DFT results

Compound & Space group & Case & Theory & Remark & Principal ¹⁷O hyperfine value (smallest in size) [MHz] & Principal ¹⁷O hyperfine value (middle in size) [MHz] & Principal ¹⁷O hyperfine value (largest in size) [MHz] & Core-polarization part of the isotropic ¹⁷O hyperfine coupling [MHz] \\
\hline
α-Al2O3 & R-3c & Hf on Al's site next to La on Al's site, charge 0, spin 1/2, about C3 symmetry, nucleus: O with 2 Al at 1.83 to 1.84 Å, 1 Hf at 2.11 Å and 1 La at 2.48 Å, 2.11 Å from the atom with the most spin, mean of 3 alike & HSE06 hybrid DFT & - & 1.54 & 1.92 & -9.14 & 1.66 \\
magnesium oxide & - & Ti$_{Mg}$-V$_{Mg}$ pair, charge +1, spin 1/2, about Cs symmetry, nucleus: O with 6 Mg at 2.08 to 2.15 Å, 2.96 Å from the atom with the most spin & HSE06 hybrid DFT & HSE06, which gave the structure, may spread the hole too far & 2.44 & 2.47 & -8.67 & 2.89 \\
hexagonal lanthana & P$\bar{3}$m1 & Y$_{La}$-H$_{i}$ pair, charge 0, spin 1/2, about Cs symmetry, nucleus: O with 1 Y at 2.24 Å, 3 La at 2.38 to 2.46 Å and 1 H at 2.56 Å, 2.56 Å from the atom with the most spin & HSE06 hybrid DFT & this charge is never the stable one & -1.86 & -1.92 & -22.0 & 5.61 \\
zinc oxide & - & N$_{O}$-S$_{O}$ pair, charge +2, spin 1/2, about C1 symmetry, nucleus: O with 4 Zn at 1.95 to 2.00 Å, 3.85 Å from the atom with the most spin & HSE06 hybrid DFT & - & -7.42 & -7.48 & -27.0 & 5.48 \\